DFT results

Task: estimate the rev-vdW-DF2//r²SCAN+rVV10 result for the reaction I(g) → I(surface) on initially bare Pt(111), after adsorbing 5.0 I per nm² (0.80 nm² cell) (remark: r2SCAN+rVV10 missed its lab check; r2SCAN+rVV10's magnetism here may be an artefact).
Answer: mean reaction energy (from zero up to this coverage) -2.76 eV

Q: What does r²SCAN+rVV10 give for the etch step (*Si)Si(OH)3 → *Si(OH) + Si(OH)2(g) (Si(OH)2 leaving) on Si(111), with one H on each top Si atom (1.15 nm² cell) (remark: the saddle covers only part of the step; so low a frequency is only rough)?
A: The lower bound on the transition state's imaginary frequency is 62 cm-1.

Task: estimate the DFT (r2SCAN) result for interstitial O in amorphous In-Ga-Zn-O with an In:Ga:Zn atomic ratio of 10:1:1 (site whose q = 0 optimized structure is a peroxide, cation distances 2.23 and 2.25 Å (both In) for one O, 1.97 Å (Zn), 2.26 Å (In) and 2.41 Å (In) for the other) (remark: a learned potential made the glass; not checked against measurements, and a related check on crystals missed; the RPA puts such levels lower in energy; one site in one model).
Answer: transition level below conduction band (0/-2) 0.28 eV

Q: What does PBE0-D3(BJ) give for gaseous Ti(C5Me5)(OH)3?
A: The shortest Ti-C distance (centre to ligand) is 2.353 Å, the longest Ti-C distance (centre to ligand) is 2.373 Å, the shortest Ti-O distance (centre to ligand) is 1.819 Å, the longest Ti-O distance (centre to ligand) is 1.854 Å, the intrinsic atomic orbital charge on the central Ti is 1.47 e and the Bader charge on the central Ti is 2.19 e.

Task: estimate the PBE0-D3(BJ)//ωB97X-D3(BJ) result for the gas-phase dissociative electron attachment e⁻ + HfCl2(OMe)2 → HfCl2(OMe) + OCH3⁻ (remark: not checked against measurements).
Answer: thermochemical threshold energy at 0 K 3.68 eV

Q: What does transition-state theory on optB88-vdW//r²SCAN+rVV10 give for MoCl5 adsorbed on a full inhibitor layer of trimethoxy(phenyl)silane (bound by SiPh(OMe)3 + H* → SiC8H11O2* + CH4O; 2.1 per nm²), less one molecule per cell, on amorphous SiO2 with 4.1 OH per nm² (1.45 nm² cell) (remark: not checked against measurements; one patch of a glass that a learned potential made; the reference layer relaxed to a lower form; the slab has a lower form; with estimated vibrations)?
A: The Arrhenius activation energy of molecular desorption (400 °C) is 1.33 eV, the log10 of the rate constant of molecular desorption in s⁻¹ (250 °C) is 4.8, the log10 of the rate constant of molecular desorption in s⁻¹ (400 °C) is 7.7 and the log10 of the rate constant of molecular desorption in s⁻¹ (550 °C) is 9.5.

Task: estimate the ωB97M-V//r²SCAN+rVV10 result for the reaction Sr* + 2 F* + CH4(g) → Sr vacancy + SrF(CH3)(g) + HF(g) at a top Sr atom (originally bonded to 7 F) on SrF2(111) (1.29 nm² cell) (remark: r2SCAN+rVV10 missed its lab check on which materials etch).
Answer: overall reaction energy per atom removed 9.59 eV

Task: estimate the r²SCAN-D4//PBE0-D3(BJ) result for the gas-phase reaction CoI(CO)4 → Co(CO)4 + I.
Answer: bond dissociation enthalpy at 298 K 158.5 kJ/mol

Task: estimate the r²SCAN with HSE06 band edges result for interstitial Mn in diamond-cubic Ge [Fd-3m] (with the pure elements as reservoirs) (remark: an unsure finite-size correction; a lower state may be missing; not checked against measurements).
Answer: formation energy with Fermi level in mid gap 2.03 eV and most stable charge with Fermi level in mid gap 1 e

Task: estimate the PBE0-D3(BJ)//ωB97X-D3(BJ) result for the gas-phase dissociative electron attachment e⁻ + GeCl2(OEt) → GeCl(OEt) + Cl⁻ (remark: not checked against measurements).
Answer: thermochemical threshold energy at 0 K -1.57 eV

Q: What does r²SCAN+rVV10 give for monoclinic (P21/c) HfO2 with La on 3.12% of the cation sites, Gd on 3.12% of the cation sites and compensating vacancies on 1.56% of the O sites (stress-free, one quasi-random Hf30LaGdO63 cell) (remark: not checked against measurements)?
A: The energy relative to the polar Pca21 phase is -23.0 meV per formula unit.

Q: What does r²SCAN+rVV10 give for one CO molecule in PSG with a 1:8 P:Si atomic ratio (modeled as Si₃₂P₄O₇₄) (one amorphous cell, at the diffusion path's bottleneck, nearest atom 2.24 Å from its center in the gas-free matrix, minimum penetrant–matrix distance C–O 2.58 Å) (remark: not checked against measurements; the glass is a bond-switching model; what the saddle joins is unconfirmed; the top is approximate, as no saddle converged)?
A: The barrier to permeation (highest point of the easiest path through the glass, relative to the free gas) is 0.71 eV, the barrier to diffusion (highest point of the easiest path through the glass, relative to the lowest site) is 0.99 eV and the zero-point correction to the barrier to permeation is 0.06 eV.